crystal & symmetry & case & functional & result \\
\hline
rhombohedral CsIrS2 & R3m & - & LDA & calculated smallest valence-to-conduction band gap at the same k-point 1.377 eV \\
orthorhombic BaCaBeSb2 & Cmc21 & - & r²SCAN & calculated smallest valence-to-conduction band gap at the same k-point 0.633 eV \\
monoclinic MgH4O2Br2 & C2/m & - & GGA-PBEsol & volume per atom 15.6 Å³/atom \\
trigonal In2AlN3 & P-3m1 & (0001) plane strained biaxially by -2.4% & CHGNet 0.3.0 (machine-learned potential) & strain energy per atom 11.79 meV per atom; mean biaxial stress (tension positive) -7.562 GPa \\